a-InGaO (In:Ga = 2:1), O atom (bonded to 2 In and 1 Ga; to 3 In and 1 Ga without the defect; 3.43 Å from the defect) at interstitial H (charge +1; as a hydroxyl; nearest metals In at 2.3 Å, In at 2.5 Å, In at 2.8 Å, In at 2.8 Å and In at 2.8 Å)
functional: HSE06 on r²SCAN geometries
remark: such values missed their lab check; a learned potential made the glass
¹⁷O quadrupolar coupling constant C_Q: 5.05 MHz

amorphous In-Ga oxide (In:Ga = 1:2), O atom (bonded to 1 In and 2 Ga; 3.34 Å from the defect) at an O vacancy (charge 0; the missing O was bonded to 3 Ga; nearest metals Ga at 1.5 Å, Ga at 1.6 Å, Ga at 2.6 Å, In at 3.1 Å and Ga at 3.4 Å)
functional: HSE06 on r²SCAN geometries
remark: such values missed their lab check; a learned potential made the glass
¹⁷O quadrupolar coupling constant C_Q: 5.65 MHz

In-Ga-Zn oxide (amorphous, 3:2:1 metal atomic ratio), O atom (bonded to 2 In and 1 Ga; 3.09 Å from the defect) at an O vacancy holding two H (charge +2; as one H on metal and a hydroxyl; the missing O was bonded to 2 In and 1 Ga; nearest metals In at 2.0 Å, In at 2.1 Å, Ga at 2.8 Å, Ga at 3.0 Å and Ga at 3.4 Å)
functional: r2SCAN
remark: such values missed their lab check; a learned potential made the glass
¹⁷O quadrupolar coupling constant C_Q: 4.76 MHz
EFG asymmetry parameter η: 0.31

a-InGaO (In:Ga = 1:1), O atom (bonded to 1 In and 2 Ga; 2.47 Å from the defect) at interstitial H (charge -1; as a hydroxyl; nearest metals Ga at 2.4 Å, In at 2.5 Å, In at 2.6 Å, Ga at 3.1 Å and In at 3.2 Å)
functional: HSE06 on r²SCAN geometries
remark: such values missed their lab check; a learned potential made the glass; metals trap two of the electrons, and in HSE06 such forms are almost never as stable as charge +1; includes a lasting rearrangement of the glass
¹⁷O quadrupolar coupling constant C_Q: 4.64 MHz